Calculated properties

Q: What does PBE+D3(BJ) give for a two-dimensional (2D) nanosheet of monoclinic SnGeSe4 (space group C2/m, No. 12) (2-layer-thick film)?
A: The valence band maximum below the vacuum level is 5.71 eV.

Task: estimate the PBE result for a substitutional Al impurity at the Si site (Al_Si) in cubic Si4Ge3C (space group P-43m, No. 215) (site fraction 1/16).
Answer: substitutional energy -0.04 eV